Simulation summary

clean Ru(0001) compared with amorphous HfO$_{2}$ with an OH density of 6.7 nm⁻², initial uptake of (cyclopentadienyl)tris(dimethylamido)hafnium after the inhibitor N,N-dimethylaniline (100 Pa; a layer with a one-molecule gap in each cell wherever it stays), partial pressure of the precursor: 10 Pa
functional: transition-state theory on optB88-vdW//r2SCAN+rVV10 (no better than guessing on published processes)
remark: r2SCAN+rVV10 missed its lab check on sticking probabilities; first steps on ideal surfaces, not a film's selectivity; one patch of a glass that a learned potential made; this approach missed its lab check on selectivity; uptake on Ru(0001) may be too high
base-10 logarithm of the uptake rate on Ru(0001) relative to HfO$_{2}$ at 150 °C: 0.0
base-10 logarithm of the uptake rate on Ru(0001) relative to HfO$_{2}$ at 250 °C: 0.0
base-10 logarithm of the uptake rate on Ru(0001) relative to HfO$_{2}$ at 350 °C: -0.9